{"formula": "Zn(C2H5)(hfac)(a) → Zn(C2H5)(a) + hfac(a) on the ruthenium (0001) surface", "case": "hfac: hexafluoroacetylacetonate", "xc": "r2SCAN+rVV10//rev-vdW-DF2", "remark": "this method puts whole depositions too far uphill", "reaction energy (each species adsorbed separately) [eV]": 0.08}
{"formula": "the reaction CH3C(O)CHC(CH2)O* → CH2C(O)CHC(CH2)O* + H* on Mo(321)", "xc": "r2SCAN+rVV10//rev-vdW-DF2", "remark": "not checked against measurements", "reaction energy (each species adsorbed separately) [eV]": -0.45}